When the (010) facet of Al$_{4}$BaS$_{7}$ [Pmn2$_{1}$] (terminated by BaS$_{3}$ over 2 Al, from the bulk band edges) is calculated with DFT (r2SCAN), the ionisation energy is 6.42 eV.
We ran hybrid DFT (HSE06) on the (101) facet of KYSe$_{2}$O$_{6}$ [Pnma] (terminated by O over 2 K, from the bulk band edges) and found that its ionisation energy is 6.39 eV.
When the (31-1) surface of Sr2PtIrO6 [C2/m] (ending in O over O, O and Sr, from the bulk band edges) is calculated with hybrid DFT (HSE06), the ionisation energy is 5.55 eV.
When the (110) facet of half-Heusler RuTaSb (terminated by RuTaSb over RuTaSb, from the bulk band edges) is calculated with DFT (r2SCAN), the ionisation energy is 4.49 eV.
We ran hybrid DFT (HSE06) on the (10$\bar{1}$1) facet of Nb$_{6}$LuCl$_{18}$ [R$\bar{3}$] (terminated by Cl over 2 Cl, from the bulk band edges) and found that its ionisation energy is 5.64 eV.
We ran DFT (r2SCAN) on the (100) surface of Sc2(SeO3)(SeO4)(TeO3) [P21/c] (ending in half a plane of O over half a plane of O and Te, from the bulk band edges) and found that its ionisation energy is 7.45 eV.
When the (110) facet of VTl$_{3}$Se$_{4}$ [I$\bar{4}$3m] (terminated by half a plane of Tl over Se, from the bulk band edges) is calculated with hybrid DFT (HSE06), the ionisation energy is 5.53 eV.
We ran hybrid DFT (HSE06) on the (10$\bar{1}$1) facet of BiAg$_{3}$Te$_{3}$ [R$\bar{3}$] (terminated by Te over Ag, from the bulk band edges) and found that its ionisation energy is 5.31 eV.
We ran hybrid DFT (HSE06) on the (101) facet of ZnYAsO [P4/nmm] (terminated by As over ZnO, from the bulk band edges) and found that its ionisation energy is 5.05 eV.
When the (001) facet of Sb$_{2}$S$_{3}$ [P$\bar{1}$] (terminated by S over S and Sb, from the bulk band edges) is calculated with r2SCAN+rVV10, the ionisation energy is 5.60 eV.
When the (210) facet of In$_{2}$MgO$_{4}$ [P4$_{1}$22] (terminated by half a plane of Mg$_{2}$O$_{4}$ over MgIn$_{3}$O$_{4}$, from the bulk band edges) is calculated with hybrid DFT (HSE06), the ionisation energy is 7.45 eV.
When the (010) facet of Mo$_{6}$ZrRb$_{8}$O$_{24}$ [C2/m] (terminated by 2 O over Rb$_{2}$O$_{2}$, from the bulk band edges) is calculated with DFT (r2SCAN), the ionisation energy is 7.22 eV.
We ran hybrid DFT (HSE06) on the (100) facet of TiBa$_{4}$P$_{4}$ [P$\bar{4}$3n] (terminated by 2 Ba over 2 P (out of Ba$_{4}$P$_{2}$), Ti, Ba$_{4}$P$_{2}$, 2 Ba, 2 P, 4 P, 2 Ba, 3 Ti, 2 Ba and 6 P, from the bulk band edges) and found that its ionisation energy is 2.58 eV.
When the (010) facet of NbBiO$_{4}$ [P$\bar{1}$] (terminated by 2 O over Bi, from the bulk band edges) is calculated with DFT (r2SCAN), the ionisation energy is 5.90 eV.
We ran r2SCAN+rVV10 on the (10-11) surface of hexagonal Na3Bi [P63/mmc] (ending in Na over 2 Na, from the bulk band edges) and found that its ionisation energy is 2.91 eV.
We ran r2SCAN+U on the (100) surface plane of BaNd2NiO5 [Immm] (terminated by BaNd2NiO5 over BaNd2NiO5, from the bulk band edges) (remark: 4f levels left out) and found that its ionisation energy is 3.94 eV.
When the (010) surface of beta-Zn2V2O7 [C2/m] (ending in Zn over 2 O, from the bulk band edges) is calculated with DFT (r2SCAN), the ionisation energy is 7.50 eV.
We ran DFT (r2SCAN) on the (011) facet of CoLi$_{2}$GeS$_{4}$ [Pc] (terminated by half a plane of Li over S, from the bulk band edges) and found that its ionisation energy is 5.91 eV.
We ran DFT (r2SCAN) on the (100) surface of Ge4Se3S [Pmn21] (ending in Ge2SeS over Ge2Se2, from the bulk band edges) and found that its ionisation energy is 4.57 eV.
We ran DFT (r2SCAN) on the (010) facet of BiMgO$_{5}$As [P$\bar{1}$] (terminated by O over As, from the bulk band edges) and found that its ionisation energy is 8.05 eV.
We ran hybrid DFT (HSE06) on the (10-10) surface of AcCl3 [P63/m] (ending in Cl over Cl and Ac, from the bulk band edges) and found that its ionisation energy is 8.70 eV.
We ran hybrid DFT (HSE06) on the (100) surface plane of KNd2CuS4 [Cmcm] (terminated by KNd2CuS4 over KNd2CuS4, from the bulk band edges) (remark: 4f levels left out) and found that its ionisation energy is 5.01 eV.
When the (100) facet of HfLa$_{2}$Se$_{5}$ [Pnma] (terminated by Se over Se and 2 La, from the bulk band edges) is calculated with hybrid DFT (HSE06), the ionisation energy is 4.72 eV.
We ran r2SCAN+U on the (11-1) surface of SrCrF6 [C2/m] (ending in 2 F over SrCrF2, from the bulk band edges) and found that its ionisation energy is 8.40 eV.
We ran hybrid DFT (HSE06) on the (112) facet of C$_{10}$H$_{20}$CaN$_{2}$O$_{8}$S$_{2}$ [P$\bar{1}$] (terminated by O over H, from the bulk band edges) and found that its ionisation energy is 7.74 eV.
We ran DFT (r2SCAN) on the (001) surface of NaPr2IrO6 [P21/c] (ending in 0.5 O (out of 2 O) over PrO, PrO, 2 O, NaIr, 2 O, PrO, PrO, 2 O and NaIr, from the bulk band edges) (remark: 4f levels left out) and found that its ionisation energy is 4.68 eV.
When the (001) facet of Pd$_{3}$Rb$_{2}$Se$_{4}$ [Fddd] (terminated by Rb over 2 Se, from the bulk band edges) is calculated with r2SCAN+rVV10, the ionisation energy is 3.76 eV.
When the (0001) facet of SnNiTeO$_{6}$ [P$\bar{3}$1c] (terminated by 3 O over NiTe, from the bulk band edges) is calculated with hybrid DFT (HSE06), the ionisation energy is 10.04 eV.
We ran r2SCAN+rVV10 on the (11$\bar{2}$0) facet of Sn$_{3}$GeTe$_{4}$ [R3m] (terminated by half a plane of Sn$_{2}$Te$_{2}$ over SnGeTe$_{2}$, from the bulk band edges) and found that its ionisation energy is 4.09 eV.
We ran hybrid DFT (HSE06) on the (10-10) surface of MgZn4S5 [P3m1] (ending in Zn5S5 over Mg2Zn3S5, from the bulk band edges) and found that its ionisation energy is 6.94 eV.
We ran r2SCAN+rVV10 on the (010) surface of Ga2AlAsTe3 [Cm] (ending in Ga2AlAsTe3 over Ga2AlAsTe3, from the bulk band edges) and found that its ionisation energy is 4.67 eV.
We ran r2SCAN+U on the (100) surface plane of BaDy2NiO5 [Immm] (terminated by BaDy2NiO5 over BaDy2NiO5, from the bulk band edges) (remark: 4f levels left out) and found that its ionisation energy is 3.98 eV.